r²SCAN+rVV10 shifted to the HSE06 gap gives C12H10Br2Se2 (space group P21) a n at 589 nm along the indicatrix axis 4° from the crystallographic c axis of 2.08, a RI at 589 nm (along b) of 2.38 and a principal refractive index at 589 nm (axis close to the bc-plane normal) of 2.44.
r²SCAN+rVV10 gives Ba2C2I (space group No. 2) an elastic tensor component C44 of 16.9 GPa, an elastic tensor component C55 of 22.8 GPa, an elastic tensor component C66 of 20.6 GPa, an elastic tensor component C14 of 6.3 GPa, an elastic tensor component C15 of -3.1 GPa and an elastic tensor component C16 of -3.0 GPa.
r2SCAN predicts that FeV3 (space group No. 225) has a shortest V–Fe bond length of 2.54 Å and a nearest-neighbour V–V distance of 2.54 Å.
r2SCAN gives Ga4Ag4La3 (space group No. 71) a bulk modulus B of 70 GPa.
r2SCAN gives alpha-diniobium carbide (space group No. 62) a shear modulus of 127 GPa, a Young's modulus E of 323 GPa, a Poisson ratio of 0.27, a density of 7.78 g/cm³, a K of 238 GPa and a universal anisotropic index of 0.29. In experiments on Nb2C (orthorhombic), the density is 7.85 g/cm³ (theoretical (fully dense)).
r2SCAN gives In12La3Ca (space group No. 123) a volume-normalized absorption cross section of a small nanosphere in water (400–700 nm) of 16 μm²/μm³ and a volume-normalized absorption cross section of a small nanosphere in water (700–1350 nm) of 2.9 μm²/μm³.
r2SCAN predicts that AlCo2Y6 (space group No. 71) has an elastic tensor component C44 of 34.8 GPa, an elastic tensor component C55 of 31.9 GPa and an elastic tensor component C66 of 33.4 GPa.
r2SCAN predicts that CoFe3La2 (space group No. 166) has an elastic tensor component C11 of 118 GPa, an elastic tensor component C12 of 60.3 GPa, an elastic tensor component C13 of 64.0 GPa, an elastic tensor component C33 of 122 GPa, an elastic tensor component C44 of 27.7 GPa and an elastic tensor component C14 of 3.2 GPa.
r²SCAN+U predicts that NiCuNa2F7 (space group No. 74) has a shortest Cu–F bond length of 1.89 Å, a shortest Ni–F bond length of 1.95 Å and a shortest Na–F bond length of 2.20 Å.
r²SCAN+rVV10 predicts that RaNa2P2 (space group No. 139) has a volume of 25.3 Å³ per atom.
r²SCAN+rVV10 predicts that Bi2Sr2Ba (space group No. 164) has a bulk modulus B of 24 GPa.
r2SCAN gives Bi6ZnO16S2 (space group No. 5) an average partial charge on bismuth by Bader partitioning of 1.98 e, an average partial charge on zinc by Bader partitioning of 1.39 e, an average partial charge on sulfur by Bader partitioning of 4.05 e and an average partial charge on oxygen by Bader partitioning of -1.34 e.
HSE06 predicts that PdNa2RbO2 (space group No. 58) has a magnitude of the largest Pd magnetic moment within atomic spheres of 0.52 μ_B and a magnitude of the largest O magnetic moment within atomic spheres of 0.20 μ_B.
r²SCAN+rVV10 predicts that BiLa4Sb2As (space group No. 10) has a ρλ product along the least favorable axis of 321 ×10⁻¹⁶ Ω m².
r²SCAN + SOC gives CuLi3I4 (space group No. 121) a spin-orbit split-off energy of 0.23 eV, a spin splitting of the valence band of 0.00 meV and a spin-splitting energy ΔE (CB) of 0.00 meV.
r²SCAN+rVV10 shifted to the HSE06 gap gives LaSr2RbBr8 (space group No. 10) a n at 589 nm along the indicatrix axis 23° from the crystallographic c axis of 1.71, an index of refraction at 589 nm along a principal axis tilted 23° from a of 1.73 and a RI at 589 nm (along b) of 1.74.
r2SCAN predicts that WTiMgO6 (space group No. 163) has a valence-band separation Ev1 − Ev2 of 0.01 eV.
r2SCAN predicts that BaRhPF (space group P4/nmm) has a spin polarisation of the current of 28 %.
r²SCAN+U predicts that VNiZnO4 (space group No. 74) has an effective mass of electrons of 4.40 m_e.
r2SCAN gives Sn2NiMg2 (space group No. 12) a Ni 3d partial density of states at the Fermi level per eV per Ni atom of 0.46, a Sn 5s partial density of states at the Fermi level per eV per Sn atom of 0.042 and a Sn 5p partial density of states at the Fermi level per eV per Sn atom of 0.48.
r²SCAN+rVV10 gives C10H10Cl4N4Zn (space group No. 15) an effective mass of electrons of 2.00 m_e.
r²SCAN+rVV10 predicts that C11H15N5O3S (space group No. 4) has a theoretical energy band gap of 3.38 eV.
r²SCAN+rVV10 gives Sn2KRbAs2 (space group No. 156) a Sn 5p orbital occupancy per atom of 2.5, a barycentre of the filled part of the Sn 5p band referenced to the valence band edge Ev of -2.76 eV, an As 4s orbital occupancy per atom of 1.7, a barycentre of the filled part of the As 4s band referenced to the valence band edge Ev of -10.57 eV, an As 4p orbital occupancy per atom of 3.8 and a barycentre of the filled part of the As 4p band referenced to the valence band edge Ev of -2.58 eV.
r2SCAN gives MoNb3Ta2 (space group No. 65) a total DOS at the Fermi energy calculated with SOC of 1.19 per eV per atom.